Simulation summary

formula  space group  theory  energy of formation [eV/atom]  experiment
SrB4O7  Pmn21  r²SCAN+rVV10  -2.9  formation enthalpy -3332.6 kJ/mol (orthorhombic, 298 K)